First-principles data

Task: estimate the sX-LDA result for PdSiS₃ in C2/m, monoclinic.
Answer: calculated energy band gap 2.00 eV

Task: estimate the rev-vdW-DF2 result for the (100) Sr₄Au₂N surface in I4/mmm, tetragonal (d_slab = 10.1 Å).
Answer: calculated energy band gap 0.00 eV

Task: estimate the DFT-PBEsol result for GeSi₅C₂ in P3m1, trigonal.
Answer: calculated energy band gap 0.00 eV

Task: estimate the hybrid DFT (HSE06) result for CaBiO₂I in Cmcm, orthorhombic.
Answer: calculated energy band gap 3.79 eV

Task: estimate the hybrid DFT (HSE06) result for the (0001) IrZn₂Ge surface in P6₃/mmc, hexagonal (d_slab = 4.1 Å).
Answer: calculated energy band gap 0.00 eV

When RuAsS (arsenopyrite type, P21/c) is measured, the optical gap is 1.2 eV (298 K, approximate, diffuse reflectance).
Q: What does LC-ωPBE give for RuAsS in P2₁, monoclinic?
A: The calculated energy band gap is 6.55 eV.

Q: What does r2SCAN+rVV10 give for the (110) LaY₅Al₄ surface in P4/mmm, tetragonal (d_slab = 10.0 Å)?
A: The calculated energy band gap is 0.00 eV.

Q: What does DFT-PBEsol give for the (11-20) Ga₂Al₂P₃As surface in P3m1, trigonal (d_slab = 5.8 Å)?
A: The calculated energy band gap is 1.00 eV.

Q: What does HISS give for the (11-20) surface of LiBeAs in P63mc (7.7 Å film)?
A: The calculated energy band gap is 1.76 eV.

Q: What does HSE12 give for the (100) Ti₂MoAl₃ surface in Cmmm, orthorhombic (d_slab = 8.1 Å)?
A: The calculated energy band gap is 0.00 eV.

Q: What does hybrid DFT (HSE06) give for the (100) Fe₂Pd₈Sb surface in C2/m, monoclinic (d_slab = 20.0 Å)?
A: The calculated energy band gap is 0.00 eV.

Task: estimate the r2SCAN+D4 result for Sr₂CdO₃ in P-3m1, trigonal.
Answer: calculated energy band gap 2.78 eV

Task: estimate the PBEsol+DMFT result for the (110) surface of Nb2MoCo in Fm-3m (6.6 Å film).
Answer: calculated energy band gap 0.00 eV

Q: What does PBEsol+D3(BJ) give for the (010) BeZnTe₂ surface in Cm, monoclinic (d_slab = 8.2 Å)?
A: The calculated energy band gap is 2.34 eV.

When Si0.5Ge0.5 (alloy, amorphous) is measured, the optical gap is 1.45 eV (film, hydrogenated a-Si,Ge:H, about 50 at.% Ge, glow discharge, Tauc plot).
Q: What does HSE06@PBE give for the (0001) SiGe surface in P-6m2, hexagonal (hydrogen-terminated film, 12.9 Å thick)?
A: The calculated energy band gap is 1.26 eV.

Task: estimate the HISS result for the (11-20) surface of Cd2Hg2SSe3 in P3m1 (8.6 Å film).
Answer: calculated energy band gap 2.29 eV

Task: estimate the AM05 result for Cu2AlGaSe2Te2 in C2.
Answer: calculated energy band gap 0.41 eV

Task: estimate the sX-LDA result for the (100) RbSrCl₂Br surface in P4/mbm, tetragonal (d_slab = 3.8 Å).
Answer: calculated energy band gap 4.76 eV

Task: estimate the hybrid DFT (HSE06) result for NbV₂Mo₃Si₂ in C2, monoclinic.
Answer: calculated energy band gap 0.00 eV

Task: estimate the hybrid DFT (HSE06) result for ZrCoSi3 in Cmmm.
Answer: calculated energy band gap 0.00 eV

Task: estimate the hybrid DFT (HSE06) result for Au₄Cu₂Li₂Zn in C2/m, monoclinic.
Answer: calculated energy band gap 0.00 eV

Task: estimate the DFT-PBEsol result for the (001) TaRhSi surface in Pnma, orthorhombic (d_slab = 10.9 Å).
Answer: calculated energy band gap 0.00 eV

Q: What does DFT-PBEsol give for the (001) YFe₄Sn₆ surface in I-42m, tetragonal (d_slab = 14.1 Å) (remark: doubtful)?
A: The calculated energy band gap is 0.00 eV.

Task: estimate the N12-SX result for SbAlTe₃ in P-1, triclinic.
Answer: calculated energy band gap 0.36 eV

Q: What does HISS give for the (111) surface of RhIn2 in Fm-3m (14.5 Å film)?
A: The calculated energy band gap is 0.00 eV.

Task: estimate the hybrid DFT (HSE06) result for the (11-20) ScVO₃ surface in R-3, rhombohedral (d_slab = 10.3 Å).
Answer: calculated energy band gap 1.04 eV

Task: estimate the hybrid DFT (HSE06) result for the (100) BaCaCdSb₂ surface in Cmc2₁, orthorhombic (d_slab = 9.4 Å).
Answer: calculated energy band gap 1.21 eV

Q: What does HISS+SOC give for the (10-11) surface of SrOs2O6 in P-31m (10.2 Å film)?
A: The calculated energy band gap is 0.31 eV.

Task: estimate the DFT (r2SCAN) result for PtAuAg₁₀ in Cm, monoclinic.
Answer: calculated energy band gap 0.00 eV

Q: What does DFT-PBEsol give for the (100) MgNiP surface in P4/nmm, tetragonal (d_slab = 11.3 Å)?
A: The calculated energy band gap is 0.00 eV.

Q: What does DFT (r2SCAN) give for Ti₂Ta₂N₃ in Fmmm, orthorhombic?
A: The calculated energy band gap is 0.00 eV.

Task: estimate the DFT-PBEsol result for Ti₆Ta₂Mo in P-3, trigonal.
Answer: calculated energy band gap 0.00 eV